First-principles data

* a single Fe adatom on bare monoclinic HfO2(-111): HSE06//r²SCAN+rVV10 (remark: the same calculation in r2SCAN+rVV10 missed its lab check on barriers; the adatom is metastable, as it's lower once it enters or rearranges the surface; it may sink or react before it hops; functionals disagree on its spin) adatom migration barrier for hopping in the most favorable direction 0.989 eV, activation energy for surface diffusion by hopping, second-lowest-barrier direction 1.018 eV
* decomposition of surface-bound HCOOH to surface-bound COOH and H on Mo(110) with 1.7 coadsorbed (CH$_3$)$_3$CN per nm², slab cell with a surface area of 1.75 nm²: harmonic transition-state theory on RPBE//rev-vdW-DF2 (remark: any barrier to entering the layer is left out) log10(s$_r$) at 300 °C, with s$_r$ the reactive sticking coefficient without blocking by the layer -0.1
* an O vacancy with 2 La in place of 2 Hf beside it near the interface of orthorhombic HfO2(100) on amorphous SiO2, 0.7 Å into the orthorhombic HfO2 from interface 1: r2SCAN (remark: one site in one model; shallow levels aren't counted; includes a wider rearrangement of the stack) favored charge state at E$_F$ = E$_V$ of orthorhombic HfO$_2$ 0.00 e, stable charge q for E$_F$ at the CBM of orthorhombic HfO$_2$ -2 e
* copper in Fm$\bar{3}$m, (100) cleavage through a layer of interstitial He, 3.92 He atoms/nm² (1 per 4 primitive in-plane cells), charge-neutral supercell, cleavage plane between atomic layers 1.79 Å apart, He in the crystal prior to cleavage: r2SCAN q$_{Bader}$(He) -0.11 e, nearest He–Cu separation 1.819 angstrom, out-of-plane expansion at the sheet 0.41 angstrom
* shorted metal-ferroelectric-metal structure of Pca2_1 Hf$_{0.5}$Zr$_{0.5}$O$_2$(001) with Zr-terminated ZrB$_2$(0001) as top and bottom electrodes, 8-cation-layer film, cation-ordered, ZrB$_2$ electrodes (AlB$_2$ structure) strained to the film's lattice, monodomain, sharp interfaces, polarization referenced to the cubic fluorite phase: RPBE on r²SCAN+rVV10 geometries (remark: the same calculation in HSE06 missed its lab check; the film became distorted at an interface) n-type SBH (polarization away from the interface) 0.91 eV, φ$_{Bn}$ at the interface where P points from the film into the electrode 0.25 eV
* a free-standing (110) film of 6 cation layers cut from rutile (P42/mnm) TiO2, 2×1 cell, bare, doped with 2 In for Ti and 1 O vacancy per 38 Å² cell, dopants in the middle layers: r²SCAN+rVV10 (remark: not checked against measurements; the k-mesh can miss a band edge) depth of the valence band maximum below the higher of the two surface vacuum levels 7.68 eV, ionisation energy I measured to the lower of the slab's two vacuum levels 7.44 eV, EA (higher-vacuum-level surface) 5.54 eV, electron affinity of the surface with the lower vacuum level 5.30 eV, theoretical bandgap energy (counting any surface states) 2.1 eV
* monoclinic zirconium dioxide in P2$_1$/c, Ta$_{Zr}$, charge 0, spin 1/2, about C1 symmetry, nucleus: Zr with 7 O at 2.05 to 2.28 Å, 3.44 Å from the atom with the most spin: PBEsol on HSE06 geometries local spin population from Voronoi analysis 0.021 electrons
* α-In$_2$Se$_3$-type monolayer of Ga$_2$Se$_2$Te (Se-Ga-Te-Ga-Se from the bottom), in a form that is polar, but stacked as AbBaC, on the polar form's lattice: r²SCAN+rVV10 (remark: not checked against measurements; rough, as the gap is nearly or fully closed; the gap closes away from the polar form, so it's sensitive to the k-mesh; the polar form is unstable) E − E$_{polar}$ -0.87 meV per 5-atom cell